Calculated properties

Within r²SCAN+rVV10, the reaction H2O(g) → OH* + H* (dissociative adsorption) at the two atoms of one dimer (bare Ge and bare Ge) on otherwise H-passivated Si(001)-2×1 surface (slab model with a 2.36 nm² lateral cell) is found to have a zero-point correction to the activation barrier (from the adsorbed state) of -0.16 eV, a zero-point correction to the transition-state energy (relative to the separated reactants) of -0.07 eV, a zero-point correction to the adsorption energy before reaction of 0.09 eV and a zero-point correction to the reaction energy (from the separated reactants to the product) of -0.01 eV.
the gas-phase dissociation MgCp(SMe)⁺ → Mg(SMe) + Cp⁺ was studied in ωB97M-V//ωB97X-D3(BJ) (remark: not checked against measurements), where its dissociation energy at 0 K equals 3.85 eV.